WC (P-6m2), Fe on W's site by RPBE on r2SCAN geometries -> magnetic moment of Fe 0 μB
Ge, Vac_Ge–F_i pair, at the measured lattice, charge 0, spin 1/2, about Cs symmetry, nucleus: Ge with 4 Ge at 2.45 Å, 6.15 Å from the atom with the most spin by HSE06 (remark: sensitive to the k-mesh) -> net spin on the atom (in its Voronoi cell) 0.024 electrons, net s spin on the atom (in its PAW sphere) 0.003 electrons, net p spin on the atom (in its PAW sphere) 0.012 electrons, net d spin on the atom (in its PAW sphere) 0.001 electrons
zincblende ZnS, point defect Al_Zn, charge +1, atom: Zn with 4 S at 2.32 to 2.40 Å, 3.8 Å from the defect by PBEsol ΔSCF on r2SCAN geometries (remark: such values missed their lab check, which had only other elements) -> core-level Zn 2p binding-energy shift (relative to the perfect crystal) 0.43 eV
alpha-quartz SiO2 (P3221, No. 154), C_O–Li_i pair, defect charge of -1 by r²SCAN -> Bader charge of Si (one atom 3.7 Å from the defect's centre) 3.11 e, Bader charge of Si (one atom 4.0 Å from the defect's centre) 3.20 e, Bader charge of O (one atom 4.0 Å from the defect's centre) -1.63 e, Bader charge of O (mean over 3 atoms 4.3 Å from the defect's centre) -1.63 e, Bader charge of Si (one atom 5.1 Å from the defect's centre) 3.23 e, Bader charge of O (one atom 5.2 Å from the defect's centre) -1.63 e
Ir (Fm-3m), cleavage through a sheet of V on Ir sites in the (111) plane, 3.91 V per nm² or 1 per 4 primitive cells of the plane, neutral cell, cut between atomic planes 2.22 Å apart by r²SCAN -> largest atomic magnetic moment (at a rigid opening of 0.45 Å) 0.96 μB, largest atomic magnetic moment (at a rigid opening of 0.65 Å) 1.07 μB, largest atomic magnetic moment (at a rigid opening of 0.9 Å) 1.14 μB, largest atomic magnetic moment (at a rigid opening of 1.4 Å) 1.18 μB, largest atomic magnetic moment (at a rigid opening of 2.2 Å) 1.17 μB, largest atomic magnetic moment (rigidly separated, far apart) 1.13 μB
MgO, Ga_Mg–Sc_Mg pair, charge -1, spin 1/2, about C2v symmetry, nucleus: Mg with 6 O at 2.09 to 2.16 Å, 2.88 Å from the atom with the most spin, mean of 4 alike by PBEsol on HSE06 geometries (remark: not a gapped ground state in this method) -> quadrupole coupling eQVzz/h of ²⁵Mg 2.30 MHz, net spin on the atom (in its Voronoi cell) 0.018 electrons
monoclinic ZrO2 (P21/c), F on O's site next to Si on Zr's site, charge 0, spin 1/2, on the O site with 4 Zr at a mean 2.21 Å, about C1 symmetry, nucleus: O with 1 Si at 1.66 Å and 2 Zr at 2.13 to 2.22 Å, 1.66 Å from the atom with the most spin by HSE06 (remark: this charge is never the stable one) -> net p spin on the atom (in its PAW sphere) 0.036 electrons
Rh(111)-supported Mn4 cluster, minimum-energy configuration found, non-reacted with the surface by PBEsol (remark: the same calculation in r2SCAN+rVV10 missed its lab check) -> binding energy per atom against isolated adatoms (positive if bound) 0.20 eV, energy to detach one atom as an isolated adatom 0.30 eV, binding energy per atom against free atoms (positive if bound) 4.19 eV, energy to split into adsorbed clusters of 2 and 2 atoms 0.55 eV
Mo (Im-3m, No. 229), Mn_Mo + N_i defect complex, 108-site cell, d_pair = 1.85 Å, 4 host neighbors in common, CN(N–Mo) = 5 by r²SCAN -> shortest N-Mo distance 1.98 Å
ZnGaInO4 (P2/m, No. 10), Hf_In–Vac_Ga pair, cation-ordered model, 6-fold O-coordinated In site, mean neighbour distance 2.19 Å, spin moment 1 μB at charge +1 and 2 μB at charge 0, higher-energy local minimum at charge +1 by DD-r2SCAN + one-dimensional multiphonon theory with HSE06 coupling (remark: may be a broken-symmetry spin state; one charge is never the lowest (negative U); the carrier changes its orbital on the way; from an extrapolated curve; near or past the s-wave limit, so it only shows fast capture; such values missed their lab check badly, and real capture can be far faster) -> direct multiphonon capture cross-section at 300 K (hole capture at charge 0) 2.2e-14 cm²
elementary step Al(C2H5)I* → AlI* + C2H5* over Al/Cu-terminated CuAl2(101) (θ phase) by r2SCAN+rVV10//rev-vdW-DF2 (remark: this method puts whole depositions too far uphill) -> reaction energy (each species adsorbed separately) 0.04 eV
protolysis WO2Cl2 + CH3CH(CH3)OH → WO2(CH3CH(CH3)O)Cl + HCl (gas phase) by transition-state theory with Eckart tunneling on PW6B95-D3(BJ)//ωB97X-D3(BJ) (remark: the same calculation in ωB97M-V missed its lab check on rates) -> log10 of the rate constant in cm³ molecule⁻¹ s⁻¹ (100 °C, high-pressure limit) -17.5, log10 of the rate constant in cm³ molecule⁻¹ s⁻¹ (200 °C, high-pressure limit) -17.1, log10 of the rate constant in cm³ molecule⁻¹ s⁻¹ (300 °C, high-pressure limit) -16.9, log10 of the rate constant in cm³ molecule⁻¹ s⁻¹ (400 °C, high-pressure limit) -16.6
non-crystalline In-Ga oxide of metal composition In:Ga = 1:5, Ga atom (bonded to 5 O; 3.78 Å from the defect) at an O vacancy holding one H (charge -1; as H on metal; the missing O was bonded to 1 In and 2 Ga; nearest metals Ga at 1.3 Å, Ga at 1.8 Å, In at 2.4 Å, Ga at 3.1 Å and Ga at 3.6 Å) by r²SCAN (remark: not checked against measurements; a learned potential made the glass; the structure isn't a minimum in HSE06; it may ionize in a larger cell; metals trap two of the electrons, and in HSE06 such forms are almost never as stable as charge +1; without the cell's charged background, about 0.2 eV higher per unit of positive charge; with the core hole its sign may differ) -> initial-state Ga 1s binding-energy shift (relative to its element's mean in the defect-free film) -0.50 eV, initial-state Ga 1s binding-energy shift (relative to the same atom without the defect) -0.06 eV
diamond cubic Si (Fd-3m), interstitial Co, charge 0, spin 1/2, about D3d symmetry, nucleus: Si with 4 Si at 2.35 to 2.36 Å, 7.05 Å from the atom with the most spin, mean of 12 alike by r2SCAN on HSE06 geometries (remark: not HSE06's ground state) -> net spin on the atom (in its Voronoi cell) 0.000 electrons
GaN, Al_Ga–Be_Ga pair, charge 0, spin 1/2, about Cs symmetry, nucleus: N with 4 Ga at 1.95 Å, 2.99 Å from the atom with the most spin, mean of 2 alike by PBEsol on HSE06 geometries -> isotropic ¹⁴N hyperfine coupling a 2.77 MHz, axial ¹⁴N hyperfine coupling b (A∥ = a + 2b) 2.84 MHz, quadrupole coupling eQVzz/h of ¹⁴N 0.26 MHz, net spin on the atom (in its Voronoi cell) 0.053 electrons
amorphous phase of In-Ga-Zn-O with 2:3:1 cation stoichiometry, O atom (bonded to 2 In and 1 Ga; 2.72 Å from the defect) at an O vacancy (charge 0; the missing O was bonded to 2 In, 1 Ga and 1 Zn; nearest metals Zn at 1.4 Å, In at 1.8 Å, In at 2.3 Å, Ga at 2.7 Å and Ga at 3.8 Å) by r²SCAN (remark: such values missed their lab check; a learned potential made the glass) -> quadrupole coupling C_Q of ¹⁷O 3.98 MHz, field-gradient asymmetry η 0.20
ZnO, Cu_Zn–Na_Zn pair, charge 0, spin 1, about Cs symmetry, nucleus: Zn with 4 O at 1.95 to 2.03 Å, 3.22 Å from the atom with the most spin, mean of 2 alike by PBEsol on HSE06 geometries -> quadrupole coupling eQVzz/h of ⁶⁷Zn 11.1 MHz, net spin on the atom (in its Voronoi cell) 0.009 electrons
a-Al2O3 on a-InGaZn4O7, O atom (bonded to 3 Zn at 1.90 to 2.04 Å and 1 Sn at 2.09 Å; bonded to the added Sn; 6.2 Å into the amorphous InGaZn4O7 from the other interface) at Sn on Zn's site with added H (charge +3; 6.2 Å into the amorphous InGaZn4O7 from the interface) in a stack by PBEsol ΔSCF on HSE06 geometries (remark: atoms' shifts narrowly missed their lab check; one small model of the interface; includes a wider rearrangement of the stack) -> core-level O 1s binding-energy shift (relative to the same atom without the defect) 0.84 eV, initial-state part of the O 1s shift (relative to the same atom without the defect) 0.87 eV, final-state (screening) part of the O 1s shift (relative to the same atom without the defect) -0.03 eV
gas-phase protonolysis TS for SnHCl3 + H2 → SnH2Cl2 + HCl, on the singlet surface by ωB97X-D3(BJ) -> Sn-Cl distance (breaking bond) 2.66 Å, Sn-Cl Mayer bond order (breaking bond) 0.54, H-H distance (breaking bond) 0.97 Å, H-H Mayer bond order (breaking bond) 0.42, Sn-H distance (forming bond) 1.92 Å, Sn-H Mayer bond order (forming bond) 0.45
amorphous phase of In-Ga-Zn-O with 1:3:2 cation stoichiometry, Zn atom (bonded to 5 O; 3.99 Å from the defect) at an O vacancy (charge 0; the missing O was bonded to 2 Ga and 1 Zn; nearest metals Ga at 1.5 Å, Ga at 1.5 Å, Zn at 2.0 Å, Ga at 2.9 Å and Zn at 3.5 Å) by HSE06 on r2SCAN geometries (remark: such values missed their lab check; a learned potential made the glass) -> quadrupole coupling C_Q of ⁶⁷Zn 20.8 MHz
amorphous phase of In-Ga-Zn-O with 5:1:6 cation stoichiometry, O atom (bonded to 2 In, 1 Ga and 1 Zn; to 3 In and 1 Ga without the defect; 2.76 Å from the defect) at an O vacancy holding one H (charge +1; as H on metal; the missing O was bonded to 2 In and 1 Ga; nearest metals Ga at 1.8 Å, In at 2.5 Å, In at 2.5 Å, Zn at 3.2 Å and In at 3.6 Å) by r²SCAN (remark: such values missed their lab check; a learned potential made the glass) -> quadrupole coupling C_Q of ¹⁷O -4.17 MHz, field-gradient asymmetry η 0.53
InP, point defect Na_In, charge -1, spin 1/2, about C3v symmetry, nucleus: In with 4 P at 2.55 to 2.57 Å, 2.56 Å from the atom with the most spin, mean of 3 alike by HSE06 (remark: the isotropic part lacks core polarization) -> isotropic ¹¹⁵In hyperfine coupling a -103 MHz, axial ¹¹⁵In hyperfine coupling b (A∥ = a + 2b) -2.75 MHz
Ti-O cleavage reaction in the wet etch of Ti silicate by aqueous HF2⁻ (model cluster Ti(OSiH3)2(OH)-OSiH3), 3 additional explicit water molecules, 1 M etchant, pathway in which the metal first binds the incoming group by ωB97M-V/C-PCM//B3LYP-D4 (remark: this method missed its lab check; includes the metal's uptake of water; the metal may hold too few waters; forms with a further bridge, which can be much lower, were left out) -> Gibbs energy of the third intermediate relative to the separated reactants (with the bond whole and a new group other than water on the metal, 25 °C) -28.9 kJ/mol, Gibbs energy of the product complex relative to the separated reactants (25 °C) -32.8 kJ/mol
Hf0.5Zr0.5O2/SiO2 on Si(001), Si atom (bonded to 4 O at 1.57 to 1.71 Å; 2.6 Å from the defect's centre; 0.5 Å into the amorphous Hf0.5Zr0.5O2 from the SiO2/Hf0.5Zr0.5O2 interface nearest the channel's lower face) at an O vacancy (charge +2; 1.7 Å into the amorphous SiO2 from the SiO2/Hf0.5Zr0.5O2 interface nearest the channel's lower face) in a stack by HSE06 ΔSCF (remark: atoms' shifts narrowly missed their lab check; one small model of the interface; the frozen core made Si's shifts 12% too large in test molecules; includes this model's interface dipole) -> core-level Si 2p binding-energy shift (relative to the mean line inside the Si without the defect) 4.26 eV